DFT results

Formula & Symmetry & System & Method & Result \\
\hline
MoCo5 & P-62m & (10-10) surface, 15.1 Å film & LDA & calculated band gap 0.00 eV \\
antiperovskite AlLa3N & No. 221 & gallium atom occupying an aluminum lattice site (Ga_{Al}), site fraction 1/8 & r2SCAN & density of states within about 0.4 eV of the Fermi energy 0.517 states/eV per atom \\
AuTiZn2 & No. 216 & - & r2SCAN & lattice parameter a 6.261 Å; ρ_calc 10.16 g/cm3; mean nearest-neighbour (NN) spacing 2.711 Å; shortest interatomic distance 2.711 Å \\
hexagonal H3LaO3(0001) surface & - & d_slab = 5.7 Å & HSE06 & geometric slab thickness excluding atomic radii 5.026 Å; shortest interatomic distance 0.958 Å \\